ωB97M-V/SMD//B3LYP-D4 gives the aqueous cleavage of the Si-Ge bond of Si(OSiH3)(GeH3)2-GeH3 (a cluster model of SiGe under its native oxide) by HF2⁻ (3 further explicit waters, etchant at 1 mol/L, associative path) (remark: this method missed its lab check; the change with temperature is unreliable; rough, as its top isn't a saddle; ωB97M-V's barriers for Ge and SiGe are far above those from measured etch rates) a ΔG‡ at 80 °C (maximum rise in G from the reactants or any prior minimum) of 66.1 kJ/mol and a log10 of the per-bond transition state theory rate in s⁻¹ at 80 °C in 1 M etchant of 3.1.